First-principles data

We ran r2SCAN meta-GGA on LiRhBe (space group P4/nmm) and found that its modulus of rigidity is 32 GPa and its elastic modulus (E) is 81 GPa.
When VReCl₆ (space group R3) is calculated with r2SCAN+rVV10, the volume is 22.3 Å³ per atom.
We ran r2SCAN meta-GGA on CaIr₄Be₂Zn₂ (space group I4/mmm) (remark: the magnetic order is undecided) and found that its net magnetization is 0.16 Bohr magnetons per atom.
We ran r2SCAN+rVV10 on LuY₂Pd₃Bi₃ (space group I4̄m2) and found that its formation energy from the elements is -1.02 eV/atom.